Simulation summary

formula  symmetry  system  functional  remark  theoretical band gap [eV]  expt.
MgPtAgGa  F4̄3m  -  DFT-HSE06  -  0.00  -
BaSn₂O₃  Imma  (001) slab, 15.4-Å-thick slab  optPBE-vdW  -  1.22  -
Mg₂CdHgSe₄  Cm  -  DFT-r2SCAN  -  1.41  -
Mo3MnRu2  P4/mmm  -  DFT-HSE06  -  0.00  -
Sc₂S₃  P3̄m1  free-standing 2D crystal, 2-layer-thick film  evGW0@r2SCAN  -  3.79  bulk Sc2S3 (Fddd): band gap 2.78 eV
Ca₂MgRh₃  -  slab cut parallel to the (101̄0) plane, thickness t ≈ 10 Å (ordered-cell indices), Ba substitution at the outermost Ca sites  DFT-PBEsol  -  0.00  -
Ca3Ag2Zn  Cmmm  (100) surface, 10.2 Å film  DFT-HSE06  -  0.00  -
Pd₂InSb  P2₁/c  (001) slab, 6.1-Å-thick slab  DFT-HSE06  -  0.00  -
Cd₂HgTe₃  Cc  (010) slab, 6.9-Å-thick slab  optB88-vdW  -  1.24  -
Zn3Cd2HgTe6  Cm  -  GW (G₀W₀@HSE06)  -  1.70  -
CsK₂At₃  P3̄m1  -  MS-PBEl  -  3.65  -
AlInCu  Ima2  -  DFT (LDA)  -  0.00  -
ZnHg₄S₂Se₃  F222  -  DFT-PBEsol  doubtful: it relaxed to a cell whose proportions differ from the given one's by over 8%  0.00  -
KSrSb  P6₃/mmc  (101̄0) slab, 10.0-Å-thick slab  DFT (LDA)  -  0.00  -
Hf2Ta4Si3Ge  Amm2  -  DFT-r2SCAN  -  0.00  -
Mn2FeB2  P4/mbm  -  DFT-HSE06  -  0.00  -